First-principles data

Boltzmann transport at a constant relaxation time (r²SCAN's bands fitted to HSE06's, with spin-orbit coupling) predicts that vacancy-ordered double perovskite Cs2TeBr6 (Fm-3m) (temperature: 600, bands: hse06, doping: 21) has a thermopower at 600 K for electron doping of 10²¹ cm⁻³ within the constant scattering time approximation of -61 uV/K, an inertial (conductivity) effective mass at 10²¹ electrons/cm³ and 600 K of 0.80 m₀, a Fermi surface complexity factor at an electron concentration of 10²¹ cm⁻³ and 600 K of 1.5, a maximum n-type power factor at 600 K (τ = 10 fs) of 25.8 μW/(cm K²), a (S²σ)_max for electron doping along the highest-PF axis (CRTA, τ = 10 fs, T = 600 K) of 25.8 μW/(cm K²) and an n-type power factor anisotropy at 600 K (best-axis peak over worst-axis value at the same doping) of 1.0.

Boltzmann transport at a constant relaxation time (r²SCAN's bands fitted to HSE06's, with spin-orbit coupling) gives Rh₃IrP₄Te₄ (No. 146) (temperature: 600, bands: hse06, doping: 21) a thermopower at 600 K for electron doping of 10²¹ cm⁻³ within the constant scattering time approximation of -124 uV/K, an inertial (conductivity) effective mass at 10²¹ electrons/cm³ and 600 K of 1.23 m₀, a Fermi surface complexity factor at an electron concentration of 10²¹ cm⁻³ and 600 K of 2.6, a maximum n-type power factor at 600 K (τ = 10 fs) of 35.3 μW/(cm K²), a (S²σ)_max for electron doping along the highest-PF axis (CRTA, τ = 10 fs, T = 600 K) of 38.2 μW/(cm K²) and an n-type power factor anisotropy at 600 K (best-axis peak over worst-axis value at the same doping) of 1.3.

Boltzmann transport at a constant relaxation time (r²SCAN's bands fitted to HSE06's, with spin-orbit coupling) gives AuOCl (No. 148) (temperature: 600, bands: hse06, doping: 21) a thermopower at 600 K for electron doping of 10²¹ cm⁻³ within the constant scattering time approximation of -80 uV/K, an inertial (conductivity) effective mass at 10²¹ electrons/cm³ and 600 K of 1.85 m₀, a Fermi surface complexity factor at an electron concentration of 10²¹ cm⁻³ and 600 K of 0.7, a maximum n-type power factor at 600 K (τ = 10 fs) of 16.0 μW/(cm K²), a (S²σ)_max for electron doping along the highest-PF axis (CRTA, τ = 10 fs, T = 600 K) of 24.0 μW/(cm K²) and an n-type power factor anisotropy at 600 K (best-axis peak over worst-axis value at the same doping) of 2.0.

Boltzmann transport at a constant relaxation time (r²SCAN's bands fitted to HSE06's, with spin-orbit coupling) gives Cs₄AuCl₃ (No. 229) (temperature: 600, bands: hse06, doping: 21) a thermopower at 600 K for electron doping of 10²¹ cm⁻³ within the constant scattering time approximation of -104 uV/K, an inertial (conductivity) effective mass at 10²¹ electrons/cm³ and 600 K of 0.73 m₀, a Fermi surface complexity factor at an electron concentration of 10²¹ cm⁻³ and 600 K of 4.2, a maximum n-type power factor at 600 K (τ = 10 fs) of 52.7 μW/(cm K²), a (S²σ)_max for electron doping along the highest-PF axis (CRTA, τ = 10 fs, T = 600 K) of 52.7 μW/(cm K²) and an n-type power factor anisotropy at 600 K (best-axis peak over worst-axis value at the same doping) of 1.0.

Boltzmann transport at a constant relaxation time (r²SCAN's bands fitted to HSE06's, with spin-orbit coupling) predicts that Cs₂TiTe₃ (No. 63) (temperature: 600, bands: hse06, doping: 21) has a thermopower at 600 K for electron doping of 10²¹ cm⁻³ within the constant scattering time approximation of -30 uV/K, an inertial (conductivity) effective mass at 10²¹ electrons/cm³ and 600 K of 1.16 m₀, a Fermi surface complexity factor at an electron concentration of 10²¹ cm⁻³ and 600 K of 0.3, a maximum n-type power factor at 600 K (τ = 10 fs) of 22.1 μW/(cm K²), a (S²σ)_max for electron doping along the highest-PF axis (CRTA, τ = 10 fs, T = 600 K) of 66.1 μW/(cm K²) and an n-type power factor anisotropy at 600 K (best-axis peak over worst-axis value at the same doping) of 687.4.

Boltzmann transport at a constant relaxation time (r²SCAN's bands fitted to HSE06's, with spin-orbit coupling) gives Cu2O3 (Fdd2) (temperature: 600, bands: hse06, doping: 21) a thermopower at 600 K for electron doping of 10²¹ cm⁻³ within the constant scattering time approximation of -116 uV/K, an inertial (conductivity) effective mass at 10²¹ electrons/cm³ and 600 K of 1.29 m₀, a Fermi surface complexity factor at an electron concentration of 10²¹ cm⁻³ and 600 K of 2.2, a maximum n-type power factor at 600 K (τ = 10 fs) of 31.4 μW/(cm K²), a (S²σ)_max for electron doping along the highest-PF axis (CRTA, τ = 10 fs, T = 600 K) of 43.5 μW/(cm K²) and an n-type power factor anisotropy at 600 K (best-axis peak over worst-axis value at the same doping) of 2.4.

a constant relaxation time in r²SCAN with spin-orbit coupling predicts that delafossite CuAlO₂ (No. 166) (temperature: 600, doping: 21) has a thermopower at 600 K for electron doping of 10²¹ cm⁻³ within the constant scattering time approximation of -74 uV/K and a thermopower at 600 K for hole doping of 10²¹ cm⁻³ within the constant scattering time approximation of 281 uV/K.

Boltzmann transport at a constant relaxation time (r²SCAN's bands fitted to HSE06's, with spin-orbit coupling) predicts that LuCu₄Sc₃O₄Se₄ (No. 99) (temperature: 600, bands: hse06, doping: 21) has a thermopower at 600 K for electron doping of 10²¹ cm⁻³ within the constant scattering time approximation of -106 uV/K, an inertial (conductivity) effective mass at 10²¹ electrons/cm³ and 600 K of 1.38 m₀, a Fermi surface complexity factor at an electron concentration of 10²¹ cm⁻³ and 600 K of 1.7, a maximum n-type power factor at 600 K (τ = 10 fs) of 25.6 μW/(cm K²), a (S²σ)_max for electron doping along the highest-PF axis (CRTA, τ = 10 fs, T = 600 K) of 29.5 μW/(cm K²) and an n-type power factor anisotropy at 600 K (best-axis peak over worst-axis value at the same doping) of 1.3.

Boltzmann transport at a constant relaxation time (r²SCAN's bands fitted to HSE06's, with spin-orbit coupling) predicts that BaI₂ (No. 205) (temperature: 600, bands: hse06, doping: 21) has a thermopower at 600 K for electron doping of 10²¹ cm⁻³ within the constant scattering time approximation of -110 uV/K, an inertial (conductivity) effective mass at 10²¹ electrons/cm³ and 600 K of 1.29 m₀, a Fermi surface complexity factor at an electron concentration of 10²¹ cm⁻³ and 600 K of 1.9, a maximum n-type power factor at 600 K (τ = 10 fs) of 29.5 μW/(cm K²), a (S²σ)_max for electron doping along the highest-PF axis (CRTA, τ = 10 fs, T = 600 K) of 29.5 μW/(cm K²) and an n-type power factor anisotropy at 600 K (best-axis peak over worst-axis value at the same doping) of 1.0.

a constant relaxation time in r²SCAN with spin-orbit coupling gives full-Heusler Fe2TiGe (Fm-3m) (temperature: 600, doping: 21) a thermopower at 600 K for electron doping of 10²¹ cm⁻³ within the constant scattering time approximation of -251 uV/K and a thermopower at 600 K for hole doping of 10²¹ cm⁻³ within the constant scattering time approximation of 73 uV/K.

Boltzmann transport at a constant relaxation time (r²SCAN's bands fitted to HSE06's, without spin-orbit coupling) predicts that LiCuSc₂O₂Se₂ (No. 115) (temperature: 600, bands: hse06, doping: 21) has a thermopower at 600 K for electron doping of 10²¹ cm⁻³ within the constant scattering time approximation of -142 uV/K, an inertial (conductivity) effective mass at 10²¹ electrons/cm³ and 600 K of 1.42 m₀, a Fermi surface complexity factor at an electron concentration of 10²¹ cm⁻³ and 600 K of 2.8, a maximum n-type power factor at 600 K (τ = 10 fs) of 40.2 μW/(cm K²), a (S²σ)_max for electron doping along the highest-PF axis (CRTA, τ = 10 fs, T = 600 K) of 50.0 μW/(cm K²) and an n-type power factor anisotropy at 600 K (best-axis peak over worst-axis value at the same doping) of 1.5.

Boltzmann transport at a constant relaxation time (r²SCAN's bands fitted to HSE06's, with spin-orbit coupling) gives Li3N (Fm-3m) (temperature: 600, bands: hse06, doping: 21) a thermopower at 600 K for electron doping of 10²¹ cm⁻³ within the constant scattering time approximation of -88 uV/K, an inertial (conductivity) effective mass at 10²¹ electrons/cm³ and 600 K of 0.77 m₀, a Fermi surface complexity factor at an electron concentration of 10²¹ cm⁻³ and 600 K of 2.8, a maximum n-type power factor at 600 K (τ = 10 fs) of 30.3 μW/(cm K²), a (S²σ)_max for electron doping along the highest-PF axis (CRTA, τ = 10 fs, T = 600 K) of 30.3 μW/(cm K²) and an n-type power factor anisotropy at 600 K (best-axis peak over worst-axis value at the same doping) of 1.0.

a constant relaxation time in r²SCAN with spin-orbit coupling gives RhPTe (No. 198) (temperature: 600, doping: 21) a thermopower at 600 K for electron doping of 10²¹ cm⁻³ within the constant scattering time approximation of -185 uV/K and a thermopower at 600 K for hole doping of 10²¹ cm⁻³ within the constant scattering time approximation of 91 uV/K.

Boltzmann transport at a constant relaxation time (r²SCAN's bands fitted to HSE06's, with spin-orbit coupling) predicts that MgCuAs (I-4c2) (temperature: 600, bands: hse06, doping: 21) has a thermopower at 600 K for electron doping of 10²¹ cm⁻³ within the constant scattering time approximation of -69 uV/K, an inertial (conductivity) effective mass at 10²¹ electrons/cm³ and 600 K of 0.54 m₀, a Fermi surface complexity factor at an electron concentration of 10²¹ cm⁻³ and 600 K of 3.3, a maximum n-type power factor at 600 K (τ = 10 fs) of 12.1 μW/(cm K²), a (S²σ)_max for electron doping along the highest-PF axis (CRTA, τ = 10 fs, T = 600 K) of 15.4 μW/(cm K²) and an n-type power factor anisotropy at 600 K (best-axis peak over worst-axis value at the same doping) of 1.4.

Boltzmann transport at a constant relaxation time (r²SCAN's bands fitted to HSE06's, with spin-orbit coupling) predicts that PtO₂ (No. 64) (temperature: 600, bands: hse06, doping: 21) has a thermopower at 600 K for electron doping of 10²¹ cm⁻³ within the constant scattering time approximation of -167 uV/K, an inertial (conductivity) effective mass at 10²¹ electrons/cm³ and 600 K of 1.30 m₀, a Fermi surface complexity factor at an electron concentration of 10²¹ cm⁻³ and 600 K of 4.6, a maximum n-type power factor at 600 K (τ = 10 fs) of 60.6 μW/(cm K²), a (S²σ)_max for electron doping along the highest-PF axis (CRTA, τ = 10 fs, T = 600 K) of 79.3 μW/(cm K²) and an n-type power factor anisotropy at 600 K (best-axis peak over worst-axis value at the same doping) of 1.9.

Boltzmann transport at a constant relaxation time (r²SCAN's bands fitted to HSE06's, with spin-orbit coupling) predicts that Zr₂FeNiSb₂ (No. 122) (temperature: 600, bands: hse06, doping: 21) has a thermopower at 600 K for electron doping of 10²¹ cm⁻³ within the constant scattering time approximation of -78 uV/K, an inertial (conductivity) effective mass at 10²¹ electrons/cm³ and 600 K of 1.04 m₀, a Fermi surface complexity factor at an electron concentration of 10²¹ cm⁻³ and 600 K of 1.5, a maximum n-type power factor at 600 K (τ = 10 fs) of 18.9 μW/(cm K²), a (S²σ)_max for electron doping along the highest-PF axis (CRTA, τ = 10 fs, T = 600 K) of 23.2 μW/(cm K²) and an n-type power factor anisotropy at 600 K (best-axis peak over worst-axis value at the same doping) of 2.3.

Boltzmann transport at a constant relaxation time (r²SCAN's bands fitted to HSE06's, with spin-orbit coupling) gives PtGeTe (No. 29) a thermopower at 600 K for electron doping of 10²¹ cm⁻³ within the constant scattering time approximation of -61 uV/K, a hole conductivity effective mass at p = 10²¹ cm⁻³ and 600 K of 0.38 m₀, a thermopower at 600 K for hole doping of 10²¹ cm⁻³ within the constant scattering time approximation of 94 uV/K, an n-type power factor anisotropy at 600 K (best-axis peak over worst-axis value at the same doping) of 1.5, a ratio of the maximum p-type power factor along the best axis to the worst-axis power factor at the same carrier concentration and 600 K of 1.2 and a Fermi surface complexity factor at an electron concentration of 10²¹ cm⁻³ and 600 K of 3.0.

Boltzmann transport at a constant relaxation time (r²SCAN's bands fitted to HSE06's, with spin-orbit coupling) gives As₂S₃ (No. 161) (temperature: 600, bands: hse06, doping: 21) a thermopower at 600 K for electron doping of 10²¹ cm⁻³ within the constant scattering time approximation of -164 uV/K, an inertial (conductivity) effective mass at 10²¹ electrons/cm³ and 600 K of 1.32 m₀, a Fermi surface complexity factor at an electron concentration of 10²¹ cm⁻³ and 600 K of 4.3, a maximum n-type power factor at 600 K (τ = 10 fs) of 57.3 μW/(cm K²), a (S²σ)_max for electron doping along the highest-PF axis (CRTA, τ = 10 fs, T = 600 K) of 57.4 μW/(cm K²) and an n-type power factor anisotropy at 600 K (best-axis peak over worst-axis value at the same doping) of 1.0.

Boltzmann transport at a constant relaxation time (r²SCAN's bands fitted to HSE06's, with spin-orbit coupling) predicts that AgGe₂SbTe₄ (No. 166) (temperature: 600, bands: hse06, doping: 21) has a thermopower at 600 K for electron doping of 10²¹ cm⁻³ within the constant scattering time approximation of -82 uV/K, an inertial (conductivity) effective mass at 10²¹ electrons/cm³ and 600 K of 0.26 m₀, a Fermi surface complexity factor at an electron concentration of 10²¹ cm⁻³ and 600 K of 13.3, a maximum n-type power factor at 600 K (τ = 10 fs) of 89.2 μW/(cm K²), a (S²σ)_max for electron doping along the highest-PF axis (CRTA, τ = 10 fs, T = 600 K) of 102.7 μW/(cm K²) and an n-type power factor anisotropy at 600 K (best-axis peak over worst-axis value at the same doping) of 1.2.

a constant relaxation time in r²SCAN with spin-orbit coupling predicts that Cs₂NiTe₂ (No. 55) (temperature: 600, doping: 21) has a thermopower at 600 K for electron doping of 10²¹ cm⁻³ within the constant scattering time approximation of -167 uV/K and a thermopower at 600 K for hole doping of 10²¹ cm⁻³ within the constant scattering time approximation of 227 uV/K.

Boltzmann transport at a constant relaxation time (r²SCAN's bands fitted to HSE06's, with spin-orbit coupling) predicts that P₄Se₃ (No. 160) (temperature: 600, bands: hse06, doping: 21) has a thermopower at 600 K for electron doping of 10²¹ cm⁻³ within the constant scattering time approximation of -61 uV/K, an inertial (conductivity) effective mass at 10²¹ electrons/cm³ and 600 K of 1.22 m₀, a Fermi surface complexity factor at an electron concentration of 10²¹ cm⁻³ and 600 K of 0.8, a maximum n-type power factor at 600 K (τ = 10 fs) of 12.6 μW/(cm K²), a (S²σ)_max for electron doping along the highest-PF axis (CRTA, τ = 10 fs, T = 600 K) of 13.9 μW/(cm K²) and an n-type power factor anisotropy at 600 K (best-axis peak over worst-axis value at the same doping) of 1.4.